When the reaction CoCp2 → C10H9Co* + H* (by C-H scission; CoCp2 = bis(cyclopentadienyl)cobalt) on bare tungsten(110) (lateral cell area 1.13 nm², under 10 Pa of gas) is calculated with transition-state theory on r²SCAN+rVV10 (remark: this method missed its lab check on sticking probabilities; the adsorbed molecule has a nearly broken bond), the base-10 logarithm of the per-site net rate in s⁻¹ at 150 °C, assuming no competing reactions is 4.3, the base-10 logarithm of the per-site net rate in s⁻¹ at 250 °C, assuming no competing reactions is 4.2, the base-10 logarithm of the per-site net rate in s⁻¹ at 350 °C, assuming no competing reactions is 4.2 and the base-10 logarithm of the per-site net rate in s⁻¹ at 450 °C, assuming no competing reactions is 4.2. We ran transition-state theory on rev-vdW-DF2//r²SCAN+rVV10 on the reaction HfCl4 → HfCl3* + Cl* at a full inhibitor layer of butyltrihydroxysilane (bound by Si(nBu)(OH)3 → SiC4H11O3* + ½ H2; 5.1 per nm²) on bare ruthenium(0001) (lateral cell area 1.57 nm², under 10 Pa of gas) (remark: not checked against measurements; from a constrained structure, not a true saddle; the inhibitors move aside, over an unknown barrier; the product can fall back, so it assumes a further step that takes 1 s; the top may be a constrained point on the way into the layer; the top of the way in, as none of the reaction's own was located; with estimated vibrations) and found that its base-10 logarithm of the per-site net rate in s⁻¹ at 150 °C, assuming no competing reactions is -11.9, its base-10 logarithm of the per-site net rate in s⁻¹ at 250 °C, assuming no competing reactions is -12.2 and its base-10 logarithm of the per-site net rate in s⁻¹ at 350 °C, assuming no competing reactions is -12.3. When the reaction [C4H9S]* + InMe3 → Me* + [C4H9S]InMe2 (InMe3 = trimethylindium) at a full inhibitor layer of butanethiol (bound by BuSH + OH* → C4H9S* + H2O; 3.3 per nm²) on non-crystalline HfO2 with 6.7 surface OH groups per square nanometer (lateral cell area 1.19 nm², under 10 Pa of gas) is calculated with transition-state theory on HSE06-D3(BJ)//r²SCAN+rVV10 (remark: not checked against measurements; from a constrained structure, not a true saddle; one patch of a glass that a learned potential made; the products lie above the transition state; the separated products may be too high; with estimated vibrations), the base-10 logarithm of the per-site net rate in s⁻¹ at 150 °C, assuming no competing reactions is -3.0, the base-10 logarithm of the per-site net rate in s⁻¹ at 250 °C, assuming no competing reactions is -1.5 and the base-10 logarithm of the per-site net rate in s⁻¹ at 350 °C, assuming no competing reactions is -1.2. When the reaction C2H3O2* + H2 → AcOH + H* at a full inhibitor layer of acetic acid (bound by AcOH → C2H3O2* + ½ H2; 5.6 per nm²) on clean TiN (100) facet (lateral cell area 1.78 nm², under 10 Pa of gas) is calculated with transition-state theory on optB88-vdW//r²SCAN+rVV10 (remark: r2SCAN+rVV10 missed its lab check on layers' densities and losses; a lower path may exist; the saddle may be that of another motion; the top comes before the co-reactant splits), the base-10 logarithm of the per-site net rate in s⁻¹ at 150 °C, assuming no competing reactions is -27.7, the base-10 logarithm of the per-site net rate in s⁻¹ at 250 °C, assuming no competing reactions is -21.0, the base-10 logarithm of the per-site net rate in s⁻¹ at 350 °C, assuming no competing reactions is -16.4 and the base-10 logarithm of the per-site net rate in s⁻¹ at 450 °C, assuming no competing reactions is -13.2. We ran transition-state theory on optB88-vdW//r²SCAN+rVV10 on the reaction Ru(chd)(CO)2* + H2 → Ru(chd)(CO)(H2)* + CO on amorphous MoO3 with 4.1 OH per nm² (a model of molybdenum's native oxide), carrying the product of Ru(chd)(CO)3 → Ru(chd)(CO)2* + CO (lateral cell area 1.46 nm², under 10 Pa of gas) (remark: not checked against measurements; an approximate top, which may be no true saddle; one patch of a glass that a learned potential made; the precursor's own reaction is doubtful; with estimated vibrations) and found that its base-10 logarithm of the per-site net rate in s⁻¹ at 150 °C, assuming no competing reactions is -14.6, its base-10 logarithm of the per-site net rate in s⁻¹ at 250 °C, assuming no competing reactions is -11.3, its base-10 logarithm of the per-site net rate in s⁻¹ at 350 °C, assuming no competing reactions is -9.1 and its base-10 logarithm of the per-site net rate in s⁻¹ at 450 °C, assuming no competing reactions is -7.5. When the reaction O-H* + HfCp(NMe2)3 → O-Hf(C5H5)(NMe2)2* + HNMe2 (HfCp(NMe2)3 = (cyclopentadienyl)tris(dimethylamido)hafnium) on Si(100)-(2×1), with one OH and one H on each dimer, and every OH on the same side of the row (1.18 nm² cell, gas at 10 Pa) is calculated with transition-state theory on optB88-vdW//r²SCAN+rVV10 (remark: r2SCAN+rVV10 missed its lab check on sticking probabilities), the base-10 logarithm of the per-site net rate in s⁻¹ at 150 °C, assuming no competing reactions is 4.1, the base-10 logarithm of the per-site net rate in s⁻¹ at 250 °C, assuming no competing reactions is 4.1, the base-10 logarithm of the per-site net rate in s⁻¹ at 350 °C, assuming no competing reactions is 4.0 and the base-10 logarithm of the per-site net rate in s⁻¹ at 450 °C, assuming no competing reactions is 3.9. We ran transition-state theory on ωB97M-V//r²SCAN+rVV10 on the reaction O-H* + Ru(tmm)(CO)3 → O-Ru(CO)3(tmm·H)* (Ru(tmm)(CO)3 = tricarbonyl(trimethylenemethane)ruthenium) at a full inhibitor layer of 1,3-diisopropylimidazol-2-ylidene (bound by IiPr + H* → C9H17N2*; 0.7 per nm²) on non-crystalline SiO2 with 4.1 surface OH groups per square nanometer (lateral cell area 1.45 nm², under 10 Pa of gas) (remark: not checked against measurements; one patch of a glass that a learned potential made; the product can fall back, so it assumes a further step that takes 1 s; the slab has a lower form; with estimated vibrations) and found that its base-10 logarithm of the per-site net rate in s⁻¹ at 150 °C, assuming no competing reactions is -7.7, its base-10 logarithm of the per-site net rate in s⁻¹ at 250 °C, assuming no competing reactions is -6.8 and its base-10 logarithm of the per-site net rate in s⁻¹ at 350 °C, assuming no competing reactions is -7.8. We ran transition-state theory on r²SCAN+rVV10 on the reaction MoOCl3* + H2 → MoHOCl2* + HCl on Cu2O(100) terminated by 5.6 bridging OH per nm² (native Cu oxide model) with the chemisorbed product of MoOCl4 at O-H*, namely O-MoOCl3*, after HCl is eliminated (lateral cell area 1.43 nm², under 10 Pa of gas) (remark: not checked against measurements; the precursor's own reaction is doubtful) and found that its base-10 logarithm of the per-site net rate in s⁻¹ at 150 °C, assuming no competing reactions is -10.2, its base-10 logarithm of the per-site net rate in s⁻¹ at 250 °C, assuming no competing reactions is -7.4, its base-10 logarithm of the per-site net rate in s⁻¹ at 350 °C, assuming no competing reactions is -5.7 and its base-10 logarithm of the per-site net rate in s⁻¹ at 450 °C, assuming no competing reactions is -4.5. We ran transition-state theory on optB88-vdW//r²SCAN+rVV10 on the reaction Hf(OiPr)4 → Hf(OiPr)3* + OiPr* (Hf(OiPr)4 = tetraisopropoxohafnium) at a full inhibitor layer of acetic acid (bound by AcOH → C2H3O2* + ½ H2; 6.7 per nm²) on bare copper(111) (lateral cell area 1.48 nm², under 10 Pa of gas) (remark: not checked against measurements; a higher saddle may lie on the way; a product has no bond to the surface, and might desorb; a surface atom is drawn up, over an unknown barrier; from a constrained structure, not a true saddle; the inhibitors move aside, over an unknown barrier; the product can fall back, so it assumes a further step that takes 1 s; with estimated vibrations) and found that its base-10 logarithm of the per-site net rate in s⁻¹ at 150 °C, assuming no competing reactions is -19.1, its base-10 logarithm of the per-site net rate in s⁻¹ at 250 °C, assuming no competing reactions is -16.5 and its base-10 logarithm of the per-site net rate in s⁻¹ at 350 °C, assuming no competing reactions is -16.0. When the reaction [O]* + MoOF4 → F* + [O]MoOF3* at a full inhibitor layer of acetic acid (bound by AcOH → C2H3O* + O* + ½ H2; 3.9 per nm²) on bare molybdenum(110) (lateral cell area 1.54 nm², under 10 Pa of gas) is calculated with transition-state theory on optB88-vdW//r²SCAN+rVV10 (remark: not checked against measurements; the product can fall back, so it assumes a further step that takes 1 s; what leaves is a radical; with estimated vibrations), the base-10 logarithm of the per-site net rate in s⁻¹ at 250 °C, assuming no competing reactions is 3.5, the base-10 logarithm of the per-site net rate in s⁻¹ at 400 °C, assuming no competing reactions is -0.2 and the base-10 logarithm of the per-site net rate in s⁻¹ at 550 °C, assuming no competing reactions is -2.5.